RuCp2 adsorbed on Ru(10-15) precovered with 8.9 O per nm², 1.69 nm² cell by RPBE//rev-vdW-DF2 (remark: the same calculation in rev-vdW-DF2 missed its lab check on clean surfaces; the layer rearranges into a higher form than its reference, and a lower one may exist; an adsorbate's ring lies on the surface, and has nearly left its metal; an adsorbed state may be short-lived; the layer has a lower arrangement that the search missed; the search may have missed a lower arrangement of the layer) -> weakening of adsorption relative to the clean surface (positive if weaker) 1.74 eV